Calculated properties

Q: What does DFT (PBEsol) give for amorphous Ta₆₀Al₁₅N₂₅ (a-Ta₆₀Al₁₅N₂₅) (quenched from the melt) (remark: a learned potential made the glass)?
A: The electronic density of states at the Fermi energy is 0.48 states/(eV atom).

Q: What does PBEsol + non-self-consistent spin-orbit coupling on rescaled r2SCAN geometries give for a substrate-free layer, 1.25 nm thick, parallel to the (101) plane of iridium monosilicide (Pnma) (slab of 18 atomic layers cleaved to leave Ir 0.21 Å above the underlying Si plane on each face) (remark: functionals differ widely on its moments)?
A: The N(E_F) is 0.590 states/(eV atom).

Q: What does RPBE on rescaled r2SCAN geometries give for a substrate-free layer, 1.31 nm thick, parallel to the (110) plane of Al₃Ru₂ (I4/mmm) (6-layer slab)?
A: The N(E_F) is 0.564 states/(eV atom).

Task: estimate the r2SCAN on PBEsol geometries result for ruthenium atoms randomly occupying nickel lattice sites in nickel monosilicide (Pnma) (Ni-site fraction 24%, overall site fraction 12.0/100) (remark: a cell changed shape, which a film might not allow).
Answer: N(E_F) 0.28 states/(eV atom)

Q: What does PBEsol + non-self-consistent spin-orbit coupling on rescaled r2SCAN geometries give for a freestanding [100]-oriented nanowire, 0.45 nm in diameter, of zirconium(III) nitride (Fm3̄m) (6-atom Zr₃N₃ repeat unit) (remark: run without spin, though it may be magnetic)?
A: The N(E_F) is 0.924 states/(eV atom).

Task: estimate the PBEsol on rescaled r2SCAN geometries result for a freestanding [100]-oriented nanowire, 0.45 nm in diameter, of palladium monosilicide (Pnma) (6-atom Pd₃Si₃ repeat unit) (remark: partly reconstructed from the ideal cut).
Answer: Fermi-level density of states D(E_F) after broadening (E_F lying in the energy gap) 0.0048 states/(eV atom)

Q: What does r2SCAN meta-GGA give for a freestanding [110]-oriented nanowire, 0.45 nm in diameter, of AlOs (Pm3̄m) (5-atom Al₃Os₂ repeat unit) (remark: partly reconstructed from the ideal cut; magnetic here, unlike the bulk, perhaps spuriously)?
A: The N(E_F) is 0.170 states/(eV atom).

Q: What does PBEsol on rescaled r2SCAN geometries give for a substrate-free layer, 0.71 nm thick, parallel to the (111) plane of gold (Fm3̄m) (3 layers of atoms, upper face decorated with ordered oxygen adatoms at an areal density of 6.8 nm⁻²) (remark: partly reconstructed from the ideal cut)?
A: The electronic density of states D(E_F) per atom of the conducting material is 0.340 states/(eV atom).

Q: What does RPBE on rescaled r2SCAN geometries give for a substrate-free layer, 0.42 nm thick, parallel to the (110) plane of gold dialuminide (Fm3̄m) (2-layer slab)?
A: The N(E_F) is 0.376 states/(eV atom).

Q: What does DFT (PBEsol) give for cobalt atoms randomly occupying ruthenium lattice sites in elemental ruthenium (P6₃/mmc) (c = 12.0/100 per lattice site, FM starting guess)?
A: The N(E_F) is 0.94 states/(eV atom).

Q: What does r2SCAN meta-GGA give for a freestanding [001]-oriented nanowire, 0.82 nm in diameter, of hafnium disilicide (Cmcm) (12-atom Hf₄Si₈ repeat unit) (remark: magnetic here, unlike the bulk, perhaps spuriously; functionals differ widely on its moments; another spin state competes)?
A: The N(E_F) is 0.412 states/(eV atom).

Q: What does PBEsol on rescaled r2SCAN geometries give for a freestanding [101̄0]-oriented nanowire, 0.48 nm in diameter, of rhenium (P6₃/mmc) (6 atoms/cell) (remark: functionals differ widely on its moments)?
A: The N(E_F) is 1.18 states/(eV atom).